Computed values

optB86b-vdW on r²SCAN geometries gives Os diffusing interstitially in vanadium nitride V2N (P-31m) (remark: not checked against measurements) a migration barrier (within the (001) plane) of 2.12 eV, a migration barrier (in all three dimensions) of 2.92 eV and a solution energy at the highest saddle (against bulk Os) of 7.43 eV.
DFT-r2SCAN predicts that an O atom (bonded to 4 Zn; 3.81 Å from the defect) at an O vacancy holding two H (charge 0; as two H on metals; the missing O was bonded to 1 In and 3 Zn; nearest metals In at 2.0 Å, Zn at 2.1 Å, Zn at 2.1 Å, Zn at 2.3 Å and In at 3.3 Å) in amorphous indium-zinc oxide (1:3 In:Zn) (remark: not checked against measurements; a learned potential made the glass; with the core hole its sign may differ) has an initial-state O 1s binding-energy shift (relative to its element's mean in the defect-free film) of 0.05 eV and an initial-state O 1s binding-energy shift (relative to the same atom without the defect) of 0.03 eV.
HSE06-D3(BJ)//r²SCAN+rVV10 with a CCSD(T) cluster correction gives the etch step (*Ge)SiH(OH)2 + H2O(g) → *GeH + SiH(OH)3(g) (H2O breaking the last Si-Ge back bond) on (111) surface of germanium with every outermost atom terminated by a single hydrogen atom (in-plane cell area of 1.25 nm²) (remark: not checked against measurements) an adsorption energy before reaction (negative if bound) of -0.37 eV, a reaction energy (from the separated reactants to the separated products) of -0.72 eV, a reaction energy (from the separated reactants to the adsorbed products, before desorption) of -0.99 eV and a desorption energy of the gaseous product of 0.27 eV.
DFT-r2SCAN gives amorphous W4N with one added P atom (optimized from starting points in the largest free-volume pockets, avg. over sites) (remark: this method missed its lab check; a learned potential made the glass; some hops don't start from their lowest state; single hops understate the barrier to diffusion) a barrier of the easiest single hop of 1.53 eV and a solution energy at the easiest hop's saddle (against bulk P) of 0.89 eV.
DFT-r2SCAN gives N on O's site near the interface of SiO2 on the polar faces of GaN (2.0 Å into the amorphous SiO2 from interface 2, the N face, (000-1), of GaN against SiO2, at a site bonded to 1 Ga + 1 Si, Fermi level at the VBM of GaN, against N2 molecules and O2 molecules) (remark: one site in one model; not checked against measurements) a formation energy (charge +2) of 4.07 eV, a formation energy (charge +1) of 4.23 eV, a formation energy (charge 0) of 4.96 eV and a formation energy (charge -1) of 6.47 eV.
r²SCAN+rVV10 predicts that the band of the symmetric Ti-O stretch of O bonded to three Ti (mixed with the symmetric Ti-O stretch of OH bonded to three Ti; the higher in wavenumber of 2 such; one mode per cell) on TiN(111) with the next N layer sites fully taken by O and one third of the O capped with H (simulation cell of 0.9 nm²) (remark: not checked against measurements; an idealized termination) has an infrared intensity (per cell, field normal to the surface) of 100 km/mol.
r²SCAN ΔSCF on HSE06 geometries gives an O atom (bonded to 1 Zn at 1.95 Å and 2 In at 2.05 to 2.19 Å; 2.8 Å from the defect's centre; 6.5 Å into the amorphous In3GaZn2O8 from the other interface) at Al on In's site with added H (charge +1; 6.9 Å into the amorphous In3GaZn2O8 from the interface) in a stack of amorphous Al2O3 on amorphous In3GaZn2O8 (remark: atoms' shifts narrowly missed their lab check; one small model of the interface) a core-level O 1s binding-energy shift (relative to the mean line inside the amorphous In3GaZn2O8 without the defect) of 0.18 eV.
r²SCAN+rVV10 gives ZrO2 (polar orthorhombic Pca2₁) doped with Sr on 6.25% of the cation sublattice and charge-balanced by vacancies on 3.12% of O sites (in-plane lattice fixed to the polar phase's (001) plane at -2% biaxial strain, most stable orientation of this phase, one Zr30Sr2O62 special quasirandom structure) a mean Bader charge of Sr of 1.60 e, a mean Bader charge of Zr of 2.68 e and a mean Bader charge of O of -1.35 e.
rev-vdW-DF2//r²SCAN+rVV10 gives the reaction N(surface) + 3/2 F2(g) → 3 F(surface) + 1/2 N2(g) on GaN(10-10), initially unterminated, after 1.0 N/nm² were exchanged for 3 F each (cell area 0.99 nm²) (remark: not checked against measurements) a mean reaction energy (from zero up to this coverage) of -11.09 eV.
ωB97M-V/SMD//B3LYP-D4 with no outer waters predicts that aqueous [Sn(HSO4)(H2O)4]⁺ (roughly square pyramidal, singlet, ligand bound by 1 sulfuryl O, protonated at sulfuryl O; ligand, in any protonation state: sulfate) has a Wiberg bond order from Sn to the ligand's sulfuryl O of 0.26, a lowest Wiberg bond order from Sn to water of 0.17 and a highest Wiberg bond order from Sn to water of 0.33.
LAK on r²SCAN geometries predicts that a Ga atom (bonded to 4 O at 1.82 to 1.96 Å) in amorphous indium-gallium oxide (1:2 In:Ga) (pristine, quenched model 8) (remark: such values missed their lab check; a learned potential made the glass) has a quadrupole coupling C_Q of ⁷¹Ga of 25.2 MHz.
r²SCAN+rVV10//rev-vdW-DF2 gives the reaction ScCp3* + H* → ScCp2* + CpH* on Al/Sc-terminated Al3Sc(111) precovered with 6.9 H per nm² (A = 2.03 nm²) (remark: the same calculation in rev-vdW-DF2 missed its lab check on clean surfaces' barriers; the surface itself rearranges; the search may have missed a lower arrangement of the layer; a lower path, on which other bonds change too, may exist; only an estimate, as no saddle converged; the clean surface's cell may differ in width; the clean surface's value is doubtful) an energy of the transition state less that on the clean surface, both relative to the gas of 1.12 eV.